First-principles data

When the reaction Si-H + HBr → Si-Br + H2 of one molecule with one Si-H bond in amorphous SiC:H dielectric whose H atomic fraction is 42% (represented by Si40C44H60) (at one 1.49 Å bond picked as typical, with the attacked Si bonded to 2 H and 2 C, and the leaving H to 1 Si, in the product) is calculated with r2SCAN+rVV10 (remark: the glass is a bond-switching model), the partial charge of the attacked silicon from Bader analysis is 2.69 e and the Bader charge q of the Br from the incoming molecule is -0.70 e. When the reaction Si-O + HCl → Si-Cl + H-O of one molecule with one Si-O bond in normal-density SiO2 continuous random network generated by bond switching (at one 1.62 Å bond picked as typical, with the attacked Si bonded to 4 O, and the leaving O to 2 Si at an angle of 156° to the bond, at the transition state) is calculated with r2SCAN+rVV10 (remark: the glass is a bond-switching model; the attacked bond doesn't fully break), the partial charge of the attacked silicon from Bader analysis is 3.21 e, the Bader charge on the leaving O atom is -1.49 e, the Bader charge q of the Cl from the incoming molecule is -0.77 e and the Bader effective charge of the H atom that undergoes transfer is 0.66 e.